First-principles data

DD-r²SCAN predicts that C(O)–Si(Hf) in monoclinic hafnium(IV) oxide in P21/c (4-coordinate O site, mean O–Hf bond length 2.20 Å, spin-only moments 1 μB (charge -1) and 0 μB (charge -2)) (remark: one charge is never the lowest (negative U); the host also self-traps holes; such barriers missed their lab check, and real ones can be far lower) has a Marcus barrier for hole capture in charge state -2 of 1.79 eV. HISS gives the Zn(Ti) defect in rutile titanium(IV) oxide (N↑ − N↓ equivalent to 1 μB at q = -1 and 0 μB at q = -2) (remark: one charge is never the lowest (negative U); depends on the cell's size; from an extrapolated curve; such barriers missed their lab check, and real ones can be far lower) an electron capture barrier from Marcus theory (initial charge state -1) of 0.41 eV. DD-r²SCAN gives Be(Ga)–v(Ga) in hexagonal gallium mononitride (N↑ − N↓ equivalent to 2 μB at q = 0 and 3 μB at q = -1) (remark: the same atoms are lower as another defect; may be a broken-symmetry spin state; the spin is unsure; the carrier changes its orbital on the way; such barriers missed their lab check, and real ones can be far lower) a Marcus barrier for hole capture in charge state -1 of 0.29 eV.